DFT results

- O vacancy with added H and F near the a-SiO2/a-InGaZnO4 interface (model 2), distance from interface 1 into the amorphous SiO2: 1.7 Å: TASK (remark: one site in one model; the defect moves or rebonds away from this site; the same calculation in HSE06 missed its lab check) (+2/0) charge transition level above the a-InGaZnO4 VBM 0.74 eV